According to RPBE, P on the Mo site at the coincidence interface between tetragonal MoSi2(110) and N-terminated TaN(0001) in the WC structure (1 solute per 0.71 nm², 4:9 surface unit cell match, twist angle 0.1°, TaN strain 2.8% and 2.5%) (remark: not checked against measurements; an idealized interface, with no sites tried inside the TaN; the solute relaxes over 1 Å off that site) has an E_seg at the most stable segregation site, relative to a substitutional site in bulk MoSi2 (negative if bound) of -4.82 eV.
At the DFT-r2SCAN level, Mn substituting for Si at the (211) twin boundary in C11b MoSi2 (one solute atom per 0.85 nm²) (remark: not checked against measurements) shows an E_seg at the most stable segregation site, relative to a substitutional site in bulk MoSi2 (negative if bound) of -1.44 eV.
According to DFT-r2SCAN, Sb substituting for Si at the coincidence interface of tetragonal MoSi2(110) with Ru(0001) (substituting for Si 1.2 Å from the interface plane, one solute atom per 1.24 nm², matched at 7:19 surface cells, rotated by 4.2°, Ru strained by 1.6% and 1.3%) (remark: not checked against measurements; an idealized interface, with no sites tried inside the Ru) has a solute binding energy relative to a substitutional site in bulk MoSi2, negative if bound of -0.35 eV.
At the DFT-r2SCAN level, Ta substituting for Si at the coincidence interface of tetragonal MoSi2(110) with Ti-terminated TiN(111) (one solute atom per 0.71 nm², matched at 4:9 surface cells, rotated by 0.1°, TiN strained by 0.9% and 0.6%) (remark: not checked against measurements; an idealized interface, with no sites tried inside the TiN) shows an E_seg at the most stable segregation site, relative to a substitutional site in bulk MoSi2 (negative if bound) of -1.12 eV.